Simulation summary

## TiAl3 [I4/mmm], Au in solid solution, rich conditions defined by equilibrium with the elemental solids or by vacancy formation energies falling to zero, other intermetallic or compound phases disregarded
PBEsol on r2SCAN geometries results
remark: the same calculation in r2SCAN missed its lab check; this route is in doubt
equilibrium activation energy of diffusion by Al vacancies, from its most stable site (Ti-rich): 3.00 eV
equilibrium activation energy of diffusion by Al vacancies, from its most stable site (Al-rich): 3.69 eV